Simulation summary

HSE06 predicts that Li2GeMoN4 [I-4, no. 82] ((001) plane strained biaxially by +2%) has a lowest optical phonon frequency at Γ (imaginary shown as negative) of 250.0 cm-1.

r²SCAN gives SnCd2SSe2 [P3m1, no. 156] a lowest optical phonon frequency at Γ (imaginary shown as negative) of 45.90 cm-1.

MACE-MPA-0 (machine-learned potential) predicts that C15 NdIr2 has a lowest optical phonon frequency at Γ (imaginary shown as negative) of 75.07 cm-1.

SOGGA gives CaSn2Bi [P4/mmm, no. 123] a lowest optical phonon frequency at Γ (imaginary shown as negative) of 67.33 cm-1.